Ni$_4$Sr$_3$Sb$_4$ (I-42m, tetragonal), neutral Ni antisite on the Sb site (Ni$_{Sb}$), 33-atom host supercell / r2SCAN / mean outward shift of the defect site's first shell of neighbours -0.074 Å / largest shift of a host atom 0.365 Å
(11-20)-oriented ordered In$_{0.5}$Ga$_{0.5}$O surface (R-3m, rhombohedral), thickness t = 6.0 Å / LDA / work function 4.82 eV